Simulation summary

We ran GLLB-SC on BeMg3SeTeS2 in Cm and found that its computed band gap is 4.6 eV. We ran WC on ZrPdAgSn in F-43m and found that its computed band gap is 0.0 eV. We ran rev-vdW-DF2 on ordered In0.5Ga0.5Se in Cm and found that its computed band gap is 0.7 eV. When ordered Sn0.25Ge0.25Si0.5O2 in Immm is calculated with PBEsol, the computed band gap is 2.5 eV. When KLi2PO3S in Cm is calculated with HSE06, the computed band gap is 6.1 eV. When CaScTeSe in R3m is calculated with HSE03, the computed band gap is 0.0 eV. We ran HSE06 on Sc2TiAl in Fm-3m and found that its computed band gap is 0.0 eV. When YTeH in P-6m2 (-1.2% uniaxial strain along [0001]) is calculated with PBEsol, the computed band gap is 1.3 eV. We ran sX-LDA on MgZn2N2 in P-3m1 (+2% biaxial strain in the (0001) plane, other dimensions held) and found that its computed band gap is 1.1 eV. We ran HSE06+D3(BJ) on TeOS in P2_1/m and found that its computed band gap is 2.3 eV. We ran mBEEF on FrLiHgTe2 in I-4m2 and found that its computed band gap is 1.0 eV. When Ba3Ca3Bi2SbH3 in R32 is calculated with HSE06, the computed band gap is 1.2 eV. We ran HSE06 on ordered BaSe0.8Te0.2 in Immm and found that its computed band gap is 2.5 eV. We ran r2SCAN on Cs5CuSbAs in R3m and found that its computed band gap is 1.2 eV. When KMgCuS2 in P2/c (at 4.5 GPa) is calculated with HISS, the computed band gap is 3.7 eV. When Cs2K2ZnBi2 in R-3m is calculated with HSE06, the computed band gap is 0.9 eV. We ran HSE06 on Ca2MgSe3 in P-3m1 and found that its computed band gap is 3.2 eV. When AsP5 in Cm is calculated with HSE06+D3(BJ), the computed band gap is 0.4 eV. We ran r2SCAN on ZrGe2O6 in P-31m and found that its computed band gap is 4.1 eV. When ordered In0.25Ga0.25Al0.5N in P-42m (+1% biaxial strain in the (001) plane) is calculated with HSE06, the computed band gap is 3.1 eV. We ran HSE06 on LuAlO3 in P21/m and found that its computed band gap is 5.5 eV. We ran HSE12s on Cu2HfP2 in P-3m1 (at 4 GPa) and found that its computed band gap is 0.0 eV. When VRhZn in P4/nmm is calculated with HSE06, the computed band gap is 0.0 eV. When Mg2GaPN4 in Pmn2_1 (+1.6% biaxial strain in the (001) plane, other dimensions held) is calculated with AK13, the computed band gap is 3.4 eV.